Calculated properties

Calculations on the clean RuO2(110) surface with an adsorbed Fe_2 cluster (most stable structure that is 3D or stands on the surface) with DFT-PBEsol (remark: the slab's magnetism may be an artefact) yield a shortest Fe-Fe distance within the cluster of 2.08 Å, a shortest distance to a surface O atom of 1.81 Å, a net Bader charge on the cluster of 0.87 e, a net Hirshfeld spin moment on the cluster of 5.8 μB and an adhesion energy against the free cluster frozen in this shape (positive if bound) of 3.88 eV.
With r2SCAN+rVV10, we obtain for the clean MgO(100) surface with an adsorbed Fe_5 cluster (most stable structure that is 3D or stands on the surface) a shortest Fe-Fe distance within the cluster of 2.28 Å, a shortest distance to a surface O atom of 2.08 Å, a net Bader charge on the cluster of -0.19 e, a net Hirshfeld spin moment on the cluster of 15.6 μB and an adhesion energy against the free cluster frozen in this shape (positive if bound) of 3.50 eV.
Calculations on a cluster of 6 Fe atoms on adsorbate-free Si(100) in the p(2×2) buckled-dimer reconstruction (most stable structure that is 3D or stands on the surface) with r2SCAN+rVV10 (remark: an atom lies within the surface; the lowest form lies wholly beneath the top layer; the program warned about an electronic state; its magnetic state differs between methods) yield a shortest Fe-Fe distance within the cluster of 2.51 Å, a shortest distance to a surface Si atom of 2.30 Å, a net Hirshfeld spin moment on the cluster of 7.9 μB and an adhesion energy against the free cluster frozen in this shape (positive if bound) of 18.04 eV.